Computed values

## gamma-indium monoselenide, +3% uniaxial strain along [0001]
PBE+D3(BJ) results
remark: without LO-TO splitting
ω_max(Γ): 222 cm^-1
experiment: unstrained InSe (γ (3R), R3m): highest zone-centre phonon = 225 cm⁻¹ (single crystal, A1 nonpolar mode, Raman scattering)